DFT results

Compound	Space group	System	Functional	Remark	Result
Ni2PtFe2Mn	Pmmm, no. 47	neutral V_{Pt} center, 36-atom cell, from the pure elements	r²SCAN	-	formation energy 2.76 eV
AuRb3I2	I4/mmm, no. 139	-	WC	doubtful: it includes the strain energy of another functional's geometry	formation energy -1.19 eV/atom
Ti4Cu2O	Fd-3m	Hf substituting for Ti (6-fold site), 1 in 16	r²SCAN	-	substitution energy 0.37 eV
Ga3VHf4	I4/mcm, no. 140	(100) slab, 10.4 Å film	r²SCAN	-	work function 3.95 eV
Pd2PtZr	Cmcm, no. 63	(001) slab, 4.6 Å film	HSE	doubtful: it includes the strain energy of another functional's geometry	surface energy 1.67 J/m2
chalcopyrite copper indium sulfide	I-42d, no. 122	Pd_{In} center, 1 in 8	GGA-PBEsol	doubtful	substitution energy 1.39 eV
Ni4YAs2	P4_2/mnm, no. 136	neutral V_{As} center, 28-atom cell, from the pure elements	HSE	doubtful: it includes the strain energy of another functional's geometry	formation energy 3.17 eV
Mo3S2Se3Te	Cm, no. 8	isolated sheet, 1 layer	PET-OMAD-S+D3(BJ) (machine-learned potential)	-	formation energy -0.57 eV/atom